Compound; Space group; Case; Functional; Result
zinc-blende SiC; -; Ca substitutional on Si; HSE06 hybrid DFT; "minimum Ca–C interatomic distance in charge state -2 2.21 angstrom; Ca displacement from the ideal lattice site, charge state -2 0.01 angstrom"
cubic C; Fd3̄m, No. 227; Ca substitutional; DD-RSH-CAM; "minimum Ca–C interatomic distance in charge state -1 1.89 angstrom; Ca displacement from the ideal lattice site, charge state -1 0.36 angstrom; minimum Ca–C interatomic distance in charge state -2 1.93 angstrom; Ca displacement from the ideal lattice site, charge state -2 0.14 angstrom"